Computed values

crystal & symmetry & system & functional & remark & result \\
\hline
Ti$_{2}$Pd & - & (101) surface slab, approximately 12 Å thick, with Bi on the outermost Ti sites & HISS & - & calculated band gap E$_{g}$ 0.00 eV \\
In3Ga2As4Sb & Cm & neutral As vacancy (site 3 of 4), 30-atom cell, from the pure elements & hybrid DFT (HSE06) & doubtful: it includes the strain energy of another functional's geometry & defect formation enthalpy ΔH$_{f}$ 3.11 eV \\
LiYB$_{4}$H$_{16}$ & P$\bar{4}$2m & neutral H$_\text{i}$, 44-site supercell, all Δμ = 0 relative to the elemental phases & PET-OMat-S (machine-learned potential) & doubtful: it includes the strain energy of another functional's geometry & defect formation enthalpy ΔH$_{f}$ 2.28 eV \\
In4GaAsSb4 & R3m & (11-20) surface, 6.7 Å film & DFT (PBEsol) & - & surface formation energy 0.48 J/m^2 \\
Pt$_{4}$PdAu & P4/mmm & - & DFT (PBEsol) & - & V/N 15.2 A^3/atom \\
Cd$_{4}$HgZnTe$_{6}$ & Cm & neutral H$_\text{i}$, 36-atom host supercell & DFT (r2SCAN) & - & max. displacement of host atoms 0.514 Å \\
Fe$_{2}$Si & P4/mmm & Os$_\text{Fe}$ (next to 12 Fe and 2 Si), 1 out of 16 & PBEsol+DMFT & - & highest long-lived on-site d-electron moment in the paramagnetic (PM) phase 2.203 μ_B; maximum instantaneous local moment of a d shell 2.556 μ_B \\
Ag2Cr2O7 & P-1 & Pb substituting for Ag (5-fold site), 1 in 8 & hybrid DFT (HSE06) & doubtful & calculated maximum gap around the Fermi energy 1.740 eV \\